Simulation summary

Crystal & Symmetry & System & Method & Remark & Result \\
\hline
MoPt2Si2Ge & - & (010) slab, thickness: approx. 9 Å, indexing: ordered cell, substitution: Sn for outermost Si & HSE12s & - & density of states within about 0.2 eV of the Fermi level 0.715 states/eV per atom \\
orthorhombic YRh2Bi2(010) slab & Pmmn & 7.1 Å thick film & GGA-PBEsol & - & density of states within about 0.2 eV of the Fermi level 0.743 states/eV per atom \\
tetragonal Sc4ZrNi5(101) slab & P4/mmm & 6.1 Å thick film & r²SCAN & - & density of states within about 0.2 eV of the Fermi level 0.722 states/eV per atom \\
NiCu2Al2 & - & (010) slab, t_film ≈ 7 Å, surface ∥ parent {001}_tet, Sn replacing the outermost Al & SG4 & doubtful & density of states within about 0.2 eV of the Fermi level 0.449 states/eV per atom \\
trigonal Rh2NiIn3(10-10) slab & P-3m1 & 7.8 Å thick film & GGA-PBEsol & - & density of states within about 0.2 eV of the Fermi level 0.519 states/eV per atom \\
cubic MgCe(110) slab & Pm-3m & 8.0 Å thick film & r²SCAN & doubtful: the cell isn't fully relaxed & density of states within about 0.2 eV of the Fermi level 1.432 states/eV per atom; spin polarisation near the Fermi level 30.55 %; largest spin moment on one atom 1.257 μB \\
tetragonal Mg2RhAu(110) slab & P4/mmm & 11.4 Å thick film & MS-B86bl & - & density of states within about 0.2 eV of the Fermi level 0.366 states/eV per atom \\
Ba5RhAu2 & Pbam & (010) surface, 13.4 Å film & HSE06 & - & density of states within about 0.2 eV of the Fermi level 0.705 states/eV per atom \\
monoclinic Y3RhNi(010) slab & P2_1/m & 3.9 Å thick film & r²SCAN & - & density of states within about 0.2 eV of the Fermi level 0.672 states/eV per atom \\
tetragonal MoCu4 & I4/mmm & - & r²SCAN & - & density of states within about 0.2 eV of the Fermi level 0.401 states/eV per atom \\
SnAs & P63/mmc & (10-10) surface, 13.7 Å film & GGA-PBEsol & - & density of states within about 0.2 eV of the Fermi level 0.339 states/eV per atom \\
monoclinic Fe2IrRh6(001) slab & C2/m & 19.3 Å thick film & EV93 & - & density of states within about 0.2 eV of the Fermi level 1.352 states/eV per atom; spin polarisation near the Fermi level 14.92 %; largest spin moment on one atom 3.121 μB \\
monoclinic Zr2RhAu6(010) slab & C2/m & 7.7 Å thick film & r2SCAN+SOC & - & density of states within about 0.2 eV of the Fermi level 0.585 states/eV per atom \\
ScTi2N2 & Immm & (010) surface, 6.2 Å film & LDA & - & density of states within about 0.2 eV of the Fermi level 0.643 states/eV per atom \\
orthorhombic La3Mn2N5(100) slab & Immm & 7.2 Å thick film & GGA-PBEsol & not the ground state & density of states within about 0.2 eV of the Fermi level 0.390 states/eV per atom; spin polarisation near the Fermi level 14.28 %; largest spin moment on one atom 2.286 μB \\
rhombohedral Y2PTe(11-20) slab & R-3m & 4.1 Å thick film & GAM & doubtful & density of states within about 0.2 eV of the Fermi level 0.897 states/eV per atom \\
rhombohedral V4W(11-20) slab & R-3m & 8.5 Å thick film & GGA-PBEsol & - & density of states within about 0.2 eV of the Fermi level 1.294 states/eV per atom \\
BaZn2Al & R3m & (11-20) surface, 8.7 Å film & HSE06 & doubtful & density of states within about 0.2 eV of the Fermi level 0.309 states/eV per atom \\
tetragonal Ru2CuAl3 & P4/mmm & - & SOGGA & - & density of states within about 0.2 eV of the Fermi level 0.381 states/eV per atom \\
simple cubic Po(111) slab & - & 11.4 Å thick film & r²SCAN & doubtful & density of states within about 0.2 eV of the Fermi level 0.794 states/eV per atom \\
orthorhombic YZr2Ga & Cmcm & - & SCAN+rVV10 & - & density of states within about 0.2 eV of the Fermi level 1.084 states/eV per atom \\
BaRuZnP & - & (100) slab, thickness: approx. 8 Å, indexing: ordered cell, substitution: Ni for outermost Ru & r²SCAN & - & density of states within about 0.2 eV of the Fermi level 0.412 states/eV per atom \\
Ti4VIr3 & I4/mmm & (100) surface, 4.3 Å film & HSE06 & doubtful & density of states within about 0.2 eV of the Fermi level 0.384 states/eV per atom \\
orthorhombic Zr3GeO(100) slab & Cmcm & 3.5 Å thick film & r2SCAN+D3(BJ) & - & density of states within about 0.2 eV of the Fermi level 0.524 states/eV per atom \\